AgAl3In2Se8 in P-4, no. 81; PET-OMAD-S+D3(BJ) (machine-learned potential); bulk modulus: 39 GPa
Zr6FeCo5 in Cmmm, no. 65; DFT (PBEsol); bulk modulus: 146 GPa
La3Mo2WN6 in C2/m, no. 12; DFT (r2SCAN); bulk modulus: 192 GPa
chalcopyrite BeSiP2; PBEsol+D3(BJ)-ATM; bulk modulus: 103 GPa
ordered Cd0.8Hg0.2Se in R3m, no. 160; MACE-MPA-0+D3(BJ) (machine-learned potential); bulk modulus: 44 GPa
Sr2OPo in P4/nmm, no. 129; PET-MAD-S 1.6+D3(BJ) (machine-learned potential); bulk modulus: 49 GPa
YAlO3 in Imma, no. 74; MACE-MPA-0 (machine-learned potential); bulk modulus: 179 GPa [measured: YAlO3 (Pnma): bulk modulus 192 GPa]
K2SCl6 in C2/m, no. 12; PET-OMAD-S (machine-learned potential); bulk modulus: 16 GPa